r2SCAN meta-GGA gives Ta₃B₂ (space group P4/mbm) a formation energy of -0.74 eV per atom.
r2SCAN+U predicts that Li₆Mn₁₅O₃₂ (space group P1̄) has a formation energy of -1.94 eV per atom.